Within r2SCAN+rVV10//rev-vdW-DF2, the reaction SiCl2I* → SiClI* + Cl* on Ni/Si-terminated NiSi(111) (remark: not checked against measurements; the surface itself rearranges; a bond is so stretched that an adsorbate may be little more than its pieces) is found to have a reaction energy (each species adsorbed separately) of -0.97 eV.

Within LAK on r2SCAN geometries, an O atom (neighbours Ga at 1.84 Å (which has 4 O), Ga at 1.89 Å (3 O), Zn at 1.99 Å (4 O); 2.87 Å from the defect) at an O vacancy (charge +1; the missing O was bonded to 2 Ga and 1 Zn; nearest metals Ga at 1.7 Å, Ga at 1.8 Å, Zn at 3.3 Å, Ga at 3.9 Å and In at 3.9 Å) in low-density a-InGaZnO₄ (ρ = 5.24 g/cm³) (remark: a learned potential made the glass; this form is never the stable one in HSE06) is found to have a net s spin on the atom (in its PAW sphere) of 0.008 electrons and a net p spin on the atom (in its PAW sphere) of 0.044 electrons.

Within LAK with a full core hole on r2SCAN geometries, an O atom (of a hydroxyl; neighbours Zn at 1.97 Å (which has 5 O), In at 2.10 Å (6 O); H at 1.011 Å; 1.01 Å from the defect) at interstitial H (charge +1; as a hydroxyl; nearest metals Zn at 2.3 Å, In at 2.5 Å, Zn at 2.7 Å, Zn at 2.7 Å and Zn at 2.8 Å) in amorphous ternary oxide containing indium and zinc in a mole ratio of 1 to 3 (spectral broadening 1 eV, measured ZnO peak used as the energy calibration standard) (remark: not checked against measurements; a learned potential made the glass; includes a lasting rearrangement of the glass) is found to have a peak cross-section of the O K-edge absorption (the only peak) of 1.45 Mb.

Within DD-PBE0 on HSE06 geometries, an O interstitial defect complexed with the C self-interstitial in 4H-SiC in P6₃mc (4H polytype, charge +1, spin 1/2, about Cs symmetry, nucleus: C with 1 C at 1.44 Å and 3 Si at 1.85 to 1.92 Å, 1.44 Å from the atom with the most spin) is found to have an isotropic ¹³C hyperfine coupling a of -11.2 MHz, an axial ¹³C hyperfine coupling b (A∥ = a + 2b) of 7.19 MHz and a net spin on the atom (in its Voronoi cell) of 0.071 electrons.

Within optB88-vdW//r2SCAN+rVV10, the reaction Ru(PhEt)(Et-chd) → Ru(PhEt)* + Et-chd* (Ru(PhEt)(Et-chd) = (1-ethyl-1,4-cyclohexadiene)(ethylbenzene)ruthenium) at a full inhibitor layer of pyridine (bound by pyridine → C5H4N* + ½ H2; 4.5 per nm²) on pristine TiN(100) (surface cell area 1.78 nm²) (remark: not checked against measurements; a structure isn't fully relaxed; a surface atom is drawn up, over an unknown barrier; from a constrained structure, not a true saddle; its electronic state is in doubt) is found to have an activation barrier (from the adsorbed state) of 6.96 eV.

Within r2SCAN+rVV10, a homoepitaxial Ru adatom at the A step of Ru(0001) (square microfacet, Ag in every third edge site) (remark: this method missed its lab check on barriers; the adatom is metastable, as it's lower once it enters or rearranges the surface; the slab's magnetism may be an artefact; the added element's arrangement is assumed) is found to have a hopping barrier along the step's foot of 1.389 eV.

Within rev-vdW-DF2, C migration toward the Al/Sc-terminated (111) face of Al₃Sc from just beneath it (1.1 C nm⁻², initial state: lowest-energy site 2.15–4.3 Å deep, final state: lowest-energy site ≤ 2.15 Å deep) (remark: not checked against measurements; run without spin, though it may be magnetic) is found to have an overall barrier (without zero-point energy) of 1.70 eV, a zero-point correction to the barrier of -0.04 eV and a rate prefactor (300 °C) of 9.9e+12 s⁻¹.

Sn on Ge's site at the 90° Shockley partial in Ge in Fd-3m (Burgers vector 1/6⟨112⟩, line along ⟨110⟩, glide plane (111), core structure: glide set, with the double-period reconstruction, one defect per 16.1 Å of line) was studied in r²SCAN, where its distance from Sn to its nearest atom (in the bulk, charge 0) equals 2.59 Å, its Löwdin charge of Sn (in the bulk, charge 0) equals 0.26 e and its relaxation volume (in the bulk, charge 0) equals 11.0 Å³.

Within RPBE//rev-vdW-DF2, AlH₂F adsorbed on the Al/Ir-terminated IrAl(110) surface (remark: the same calculation in rev-vdW-DF2 missed its lab check on binding energies; a bond is so stretched that an adsorbate may be little more than its pieces) is found to have a harmonic free energy of adsorption at 10 Pa (200 °C) of -1.84 eV, a harmonic free energy of adsorption at 10 Pa (300 °C) of -1.59 eV and a harmonic free energy of adsorption at 10 Pa (400 °C) of -1.35 eV.

Within BEEF-vdW on rescaled rev-vdW-DF2 geometries, Si in place of one Al atom in the top plane of the Al/Rh-terminated RhAl(110) surface (remark: the same calculation in rev-vdW-DF2 missed its lab check on pure metals) is found to have a substitution energy (Si taken from solid Si, Al returned to solid Al) of 0.33 eV and a segregation energy (from the like site 4.3 Å deep, negative if this site is favored) of -0.47 eV.

parallel bilayer WS₂ on the sliding pathway with initial state AbA BcB and final state AbA CaC (biaxially strained by +2%, stacking written from the bottom layer up, anion sites capitalized) was studied in optB86b-vdW (remark: not checked against measurements), where its lattice constant (fixed at the lone layer's with this strain) equals 3.232 Å, its change in the electrostatic potential step (vacuum above minus below) equals 128.4 mV, its switchable 2D polarization (half the magnitude of the change in the vertical dipole per area) equals 0.568 pC/m, its 2D elastic constant C11 of one layer equals 130.5 N/m and its 2D elastic constant C12 of one layer equals 27.7 N/m.

Within PBEsol ΔSCF on r2SCAN+rVV10 geometries, an O atom (bonded to C and Si, and to Hf of the surface) of intact adsorbed (3-aminopropyl)triethoxysilane on hydroxylated (-111) face of monoclinic-phase HfO₂ bearing 2.3 terminal and 2.3 bridging OH groups per square nanometer (0.76 nm⁻² coverage) (remark: its lab check passed, but had no case like this; partly dissociated, with a bond stretched by over 18%; a bond of the surface opens) is found to have a core-level O 1s binding energy (from the vacuum level of the adsorbate-free surface, calibrated to one measured line) of 536.48 eV and a core-level O 1s binding-energy shift (relative to the substrate's own line) of 1.13 eV.

interstitial F in a non-crystalline In-Ga-Zn mixed oxide (In:Ga:Zn = 1:1:2 by moles of metal) (fluoride site at q = -1, bond lengths F–Ga 1.90 Å and F–In 2.22 Å, E_F at the CBM, referenced to ½F₂) was studied in HSE06 (relaxed in HSE06) (remark: a learned potential made the glass; not checked against measurements; one site in one model; includes a lasting rearrangement of the glass), where its formation energy (charge -1) equals -3.02 eV.

Within r2SCAN+rVV10 with HSE06 band edges + a hydrogenic model with r2SCAN's band mass, Ta on Mo's site in 2H-MoTe2 in P63/mmc (remark: spin-orbit coupling matters here, and is left out; less sure for a partly filled d or f shell; this method missed its lab check) is found to have a transition level above valence band (0/-1) of 0.08 eV and a transition level below conduction band (0/-1) of 1.11 eV.

Within ωB97M-V/SMD//B3LYP-D4, the first intermediate in the aqueous oxidation of the Ge-Si bond of GeH(SiH3)F-SiH3 (a cluster model of SiGe) by H2O2 (3 further explicit waters, etchant at 1 mol/L, multistep oxidation; at this point: with the bond whole) is found to have a Ge-Si Wiberg bond order (bond to the leaving group) of 0.60, an intrinsic atomic orbital charge on the central Ge of 0.31 e and an intrinsic atomic orbital charge on the leaving Si of 0.75 e.

Within r2SCAN-D4//ωB97X-D3(BJ), gaseous SiHF2Cl (name: chlorodifluorosilane) (remark: this method's mean absolute error is over its lab check's limit) is found to have a vertical ionization energy of 12.45 eV.

C substituting for O complexed with B substituting for Si in alpha-quartz SiO₂ (net charge -1, spin quantum number 1, approx. C1 local symmetry) was studied in PBEsol on HSE06 geometries, where its net spin on all the B atoms equals 0.01 electrons, its net spin on all the C atoms equals 1.60 electrons, its net spin on all the O atoms equals 0.28 electrons and its net spin on all the Si atoms equals 0.11 electrons.

Within transition-state theory on r2SCAN+rVV10 (no better than guessing on published processes), the initial uptake of tricarbonyl(trimethylenemethane)ruthenium with no inhibitor on TiN(111), with a full layer of O in the places of the next N, and H on one O in three versus amorphous SiO2 with 4.1 OH per nm² (precursor at 10 Pa) (remark: this method missed its lab check on sticking probabilities; first steps on ideal surfaces, not a film's selectivity; one patch of a glass that a learned potential made; the limits are for a further step that takes 1 s or no time; the reference surface relaxed to a lower form; the slab has a lower form; this approach missed its lab check on selectivity; uptake on oxidised TiN may be too low) is found to have a lower limit of log10 of the uptake rate on oxidised TiN over that on SiO2 (250 °C) of -5.9, a lower limit of log10 of the uptake rate on oxidised TiN over that on SiO2 (350 °C) of -6.2, a upper limit of log10 of the uptake rate on oxidised TiN over that on SiO2 (250 °C) of -4.4 and a upper limit of log10 of the uptake rate on oxidised TiN over that on SiO2 (350 °C) of -1.4.

Within ωB97M(2)//PBE0-D3(BJ), gaseous IrF5 is found to have an energy of the quintet relative to the triplet of 34.9 kJ/mol and an energy of the broken-symmetry singlet relative to the triplet of 27.0 kJ/mol.

The reaction Si-O + HF → Si-F + H-O of one molecule with one Si-O bond in amorphous SiOₓ with x = 1.5 (modelled as Si44O66) (at one 1.66 Å bond picked for a low transition state, with the attacked Si bonded to 3 O and 1 Si, and the leaving O to 2 Si at an angle of 121° to the bond) was studied in transition-state theory on r2SCAN+rVV10 (remark: not checked against measurements; the glass is a bond-switching model; the highest of 2 saddles; no tunnelling or back reaction), where its log10 of the prefactor in s⁻¹ (including the zero-point term, 25 °C) equals 13.4, its log10 of the rate constant in s⁻¹ (once the molecule is beside the bond, 400 °C) equals 7.1, its log10 of the rate per bond in s⁻¹ (in equilibrium with the gas at 1 bar, 400 °C) equals 4.1, its log10 of the prefactor in s⁻¹ (including the zero-point term, 400 °C) equals 12.6, its log10 of the rate constant in s⁻¹ (once the molecule is beside the bond, 900 °C) equals 9.2 and its log10 of the rate per bond in s⁻¹ (in equilibrium with the gas at 1 bar, 900 °C) equals 4.8.

the wurtzite polymorph of ZnO with Se substituting for 2.08 of every 100 anions (fully relaxed Zn₄₈O₄₇Se supercell, single-domain) was studied in PBEsol (remark: the same calculation in r2SCAN+rVV10 missed its lab check; the gap is narrow, which makes responses unsure), where its piezoelectric constant d33 equals 11.7 pm/V, its piezoelectric constant d31 equals -5.9 pm/V, its piezoelectric constant d15 equals -13.6 pm/V and its piezoelectric constant d33,f of a clamped film (along c) equals 5.80 pm/V.

Pca2_1 ZrO₂ with 12.5 cat.% Y clustered on adjacent cation sites and compensating V_O on 3.12% of O sites (cell and ions relaxed to zero stress, Zr₂₈Y₄O₆₂ cell, single-domain state, 1 along the long axis, 3 along P measured from the fluorite phase) was studied in r2SCAN+rVV10 (remark: not checked against measurements; the polar phase is strongly distorted), where its piezoelectric constant d33 equals 0.5 pm/V, its piezoelectric constant d31 equals 0.3 pm/V, its piezoelectric constant d32 equals -2.7 pm/V, its piezoelectric constant d15 equals 2.9 pm/V, its piezoelectric constant d24 equals 12.5 pm/V and its piezoelectric constant d33,f of a clamped film (along c) equals -0.42 pm/V.

Rh on Si's site in RhSi in P213 was studied in PBEsol + defect scattering theory (remark: not checked against measurements; only the initial slope, as a whole at.% may add far less), where its residual resistivity in the dilute limit equals 727 μΩ cm per at.%.

F_O in amorphous In-Ga oxide (In:Ga = 1:2) (O site, d(Ga–O) = 1.86, 1.87, 2.06 Å in the defect-free cell, E_F = E_CBM, chemical potentials from ½F₂ and ½O₂) was studied in r²SCAN (remark: a learned potential made the glass; not checked against measurements; one site in one model; includes a lasting rearrangement of the glass), where its formation energy (charge -1) equals 1.43 eV.